Calculated properties

1. triclinic S<sub>2</sub>Se<sub>2</sub>Te<sub>2</sub>Zr<sub>3</sub> (P1, no. 1): SOGGA11 (remark: doubtful: it includes the strain energy of another functional's geometry) formation energy referenced to the R3 phases of Zr<sub>3</sub>S<sub>2</sub>Se<sub>4</sub> and Zr<sub>3</sub>S<sub>2</sub>Te<sub>4</sub> -5.829 meV/atom
2. Zr3S2TeSe3 (P1): SOGGA11 (remark: doubtful: it includes the strain energy of another functional's geometry) formation energy referenced to the R3 phases of Zr<sub>3</sub>S<sub>2</sub>Se<sub>4</sub> and Zr<sub>3</sub>S<sub>2</sub>Te<sub>4</sub> -2.175 meV/atom